Computed values

At the r²SCAN level, HfZrSi2C4 (P3m1) shows a median energy of the optical transitions of 4.150 eV.
According to HSE06, the (010) surface of Ga2Al3As5 (Cm) (6.0 Å film) has a computed band gap of 0.91 eV.
According to r²SCAN+SOC, Cl1 Cs1 F1 (I4/mmm, No. 139) has an electron effective mass of 2.40 electron masses.
According to MACE-MPA-0 (machine-learned potential), Ag2 Au1 Ga4 Sr1 (I4/mmm, No. 139) has a shear modulus (Hill average) of 12.96 GPa, a Young's modulus (Hill average) of 36.04 GPa, a highest zone-centre vibration of the computed cell of 162.7 cm⁻¹, an energy of mixing from SrAg3Ga4 and SrAu3Ga4 in the P4/mmm structure of -2.832 meV/atom, a Poisson's ratio (Hill average) of 0.391 and a longitudinal speed of sound in a polycrystal of 3.121 km/s.